r2SCAN meta-GGA run on Mg2Zr3Pd3 [P6_3/mcm, No. 193], neutral missing Pd atom, calculated in a cell of 32 atoms finished: mean outward relaxation of the nearest neighbours around the defect = 0.009 angstrom, maximum host-atom displacement = 0.122 angstrom
r2SCAN meta-GGA run on Ga6P2As3Sb [Pmm2], neutral P vacancy, 24-atom cell finished: mean outward relaxation of the nearest neighbours around the defect = -0.180 angstrom, maximum host-atom displacement = 0.835 angstrom
r2SCAN meta-GGA run on Pb4CdS5 [Immm], neutral Pb vacancy (site 2 of 2), 30-atom cell finished: mean outward relaxation of the nearest neighbours around the defect = 0.091 angstrom, maximum host-atom displacement = 0.148 angstrom
r2SCAN+D3(BJ) run on VBr2 [P-3m1], neutral Br vacancy, 27-atom cell (remark: not the ground state) finished: mean outward relaxation of the nearest neighbours around the defect = -0.030 angstrom, maximum host-atom displacement = 0.085 angstrom
r2SCAN meta-GGA run on Ta2WRu9 [P4/mmm, No. 123], neutral missing Ru atom (site 3 of 4), calculated in a cell of 48 atoms finished: mean outward relaxation of the nearest neighbours around the defect = -0.018 angstrom, maximum host-atom displacement = 0.060 angstrom
r2SCAN meta-GGA run on Al5P2AsSb2 [Cm, No. 8], neutral P on the Al site (next to 1 P and 3 Sb), calculated in a cell of 30 atoms finished: mean outward relaxation of the nearest neighbours around the defect = 0.067 angstrom, maximum host-atom displacement = 0.236 angstrom
r2SCAN meta-GGA run on Th2Zn17-type Y2Co17, neutral missing Co atom (10-fold site), calculated in a cell of 38 atoms finished: mean outward relaxation of the nearest neighbours around the defect = -0.066 angstrom, maximum host-atom displacement = 0.104 angstrom
r2SCAN meta-GGA run on Zr4BN3 [Pm-3m], neutral B vacancy, 32-atom cell finished: mean outward relaxation of the nearest neighbours around the defect = 0.041 angstrom, maximum host-atom displacement = 0.041 angstrom
r2SCAN meta-GGA run on GeSiCSn [Pm], neutral Sn vacancy (site 1 of 2), 32-atom cell (remark: doubtful: the result may have an error that comes from the set-up or the analysis) finished: mean outward relaxation of the nearest neighbours around the defect = -0.158 angstrom
r2SCAN meta-GGA run on Zn3Al2Te6 [R3, No. 146], neutral Al on the Zn site, calculated in a cell of 33 atoms finished: mean outward relaxation of the nearest neighbours around the defect = 0.008 angstrom, maximum host-atom displacement = 0.074 angstrom
r2SCAN+D3(BJ) run on W4MoS10 [R3m, No. 160], neutral missing S atom (site 8 of 10), calculated in a cell of 45 atoms finished: mean outward relaxation of the nearest neighbours around the defect = -0.052 angstrom, maximum host-atom displacement = 0.055 angstrom
r2SCAN meta-GGA run on Pt5ZnAs [P4/mmm], neutral Zn-on-As antisite, 28-atom cell finished: mean outward relaxation of the nearest neighbours around the defect = 0.010 angstrom, maximum host-atom displacement = 0.014 angstrom
r2SCAN+D3(BJ) run on HfSnS4 [P3m1, No. 156], neutral missing S atom (site 4 of 8), calculated in a cell of 48 atoms finished: mean outward relaxation of the nearest neighbours around the defect = 0.000 angstrom, maximum host-atom displacement = 0.693 angstrom
r2SCAN meta-GGA run on Hf2ZrTaFe8 [P3m1, No. 156], neutral Fe on the Hf site (next to 12 Fe, 3 Hf and 1 Zr), calculated in a cell of 36 atoms finished: mean outward relaxation of the nearest neighbours around the defect = -0.032 angstrom, maximum host-atom displacement = 0.107 angstrom
r2SCAN meta-GGA run on Zn2SnAs3 [Cc], neutral Zn vacancy (site 1 of 2), 36-atom cell finished: mean outward relaxation of the nearest neighbours around the defect = -0.593 angstrom, maximum host-atom displacement = 2.195 angstrom
r2SCAN meta-GGA run on Al6P3As2Sb [Cm, No. 8], neutral missing As atom (site 1 of 2), calculated in a cell of 36 atoms finished: mean outward relaxation of the nearest neighbours around the defect = -0.177 angstrom, maximum host-atom displacement = 0.773 angstrom
r2SCAN meta-GGA run on Mg3Pb4S7 [R-3m, No. 166], neutral missing S atom (site 2 of 4), calculated in a cell of 42 atoms finished: mean outward relaxation of the nearest neighbours around the defect = -0.106 angstrom, maximum host-atom displacement = 0.112 angstrom
r2SCAN meta-GGA run on Sn2Ge4SeTe5 [Pm, No. 6], neutral Sn on the Ge site (next to 1 Se and 5 Te), calculated in a cell of 24 atoms finished: mean outward relaxation of the nearest neighbours around the defect = 0.032 angstrom, maximum host-atom displacement = 0.142 angstrom
HSE06 hybrid DFT run on NaInGe2O6 [C2/c, No. 15], neutral missing Ge atom, calculated in a cell of 40 atoms finished: mean outward relaxation of the nearest neighbours around the defect = -0.509 angstrom, maximum host-atom displacement = 2.222 angstrom
DFT (PBEsol) run on In2GaAlAs4 [P3m1, No. 156], neutral In on the Ga site, calculated in a cell of 32 atoms finished: mean outward relaxation of the nearest neighbours around the defect = 0.118 angstrom, maximum host-atom displacement = 0.147 angstrom
r2SCAN meta-GGA run on Mg2Pd9In [P4/mmm, No. 123], neutral Mg on the Pd site (site 3 of 4), calculated in a cell of 24 atoms finished: mean outward relaxation of the nearest neighbours around the defect = -0.022 angstrom, maximum host-atom displacement = 0.054 angstrom
r2SCAN+D3(BJ) run on Hf3VS2Se6 [Cm, No. 8], neutral missing S atom (next to 1 Hf and 2 V), calculated in a cell of 36 atoms finished: mean outward relaxation of the nearest neighbours around the defect = 0.446 angstrom, maximum host-atom displacement = 0.472 angstrom
r2SCAN meta-GGA run on BaW4O12 [Im-3m, No. 229], neutral missing O atom, calculated in a cell of 34 atoms finished: mean outward relaxation of the nearest neighbours around the defect = 0.057 angstrom, maximum host-atom displacement = 0.071 angstrom
r2SCAN meta-GGA run on Sr6N2BiSb [Fm-3m, No. 225], neutral missing Sr atom, calculated in a cell of 30 atoms finished: mean outward relaxation of the nearest neighbours around the defect = 0.267 angstrom, maximum host-atom displacement = 0.267 angstrom
r2SCAN meta-GGA run on Pd3Ag2Al [C2/m, No. 12], neutral missing Pd atom (13-fold site), calculated in a cell of 36 atoms finished: mean outward relaxation of the nearest neighbours around the defect = -0.031 angstrom, maximum host-atom displacement = 0.274 angstrom
r2SCAN meta-GGA run on Rb2Cd5As4 [Cmcm, No. 63], neutral missing Cd atom (site 2 of 3), calculated in a cell of 44 atoms finished: mean outward relaxation of the nearest neighbours around the defect = 0.036 angstrom, maximum host-atom displacement = 1.820 angstrom
r2SCAN meta-GGA run on Ga4Al4N7P [Pm, No. 6], neutral missing Ga atom (site 4 of 4), calculated in a cell of 32 atoms finished: mean outward relaxation of the nearest neighbours around the defect = 0.294 angstrom, maximum host-atom displacement = 0.465 angstrom
r2SCAN+D3(BJ) run on Pt5Se9Te [P3m1, No. 156], neutral Se on the Pt site (site 3 of 5), calculated in a cell of 60 atoms finished: mean outward relaxation of the nearest neighbours around the defect = 0.146 angstrom, maximum host-atom displacement = 0.148 angstrom
r2SCAN meta-GGA run on Sc3AlN4 [P2/m], neutral N vacancy (site 4 of 6), 32-atom cell finished: mean outward relaxation of the nearest neighbours around the defect = 0.072 angstrom, maximum host-atom displacement = 0.215 angstrom
r2SCAN meta-GGA run on Fe2Ge3 [P-4c2, No. 116], neutral missing Ge atom (5-fold site), calculated in a cell of 40 atoms (remark: doubtful: the cells may be in different spin or electronic states, so their differences needn't come from the stated change) finished: mean outward relaxation of the nearest neighbours around the defect = -0.082 angstrom, maximum host-atom displacement = 0.613 angstrom
r2SCAN meta-GGA run on Y2Ir3Ga [P6_3/mmc, No. 194], neutral Y on the Ir site, calculated in a cell of 36 atoms finished: mean outward relaxation of the nearest neighbours around the defect = 0.103 angstrom, maximum host-atom displacement = 0.188 angstrom
r2SCAN meta-GGA run on La3Se2S [P-3m1, No. 164], neutral missing La atom (next to 3 S and 3 Se), calculated in a cell of 24 atoms finished: mean outward relaxation of the nearest neighbours around the defect = 0.033 angstrom, maximum host-atom displacement = 0.092 angstrom